Calculated properties

[HSE06] HfO2 [Pca21], Al on Hf's site next to interstitial H, charge -1, spin 1/2, about C1 symmetry, nucleus: Hf with 7 O at 2.04 to 2.26 Å, 3.22 Å from the atom with the most spin (remark: hardly checked against measurements for such a metal; this charge is never the stable one; the electron may be partly the host's own; the orbital term is left out, and may be large; the isotropic part lacks core polarization): principal component of A(¹⁷⁷Hf) with the smallest absolute value = -5.79 MHz, intermediate-magnitude principal value of the ¹⁷⁷Hf hyperfine tensor = -9.41 MHz, ¹⁷⁷Hf A-tensor eigenvalue of largest magnitude = 16.6 MHz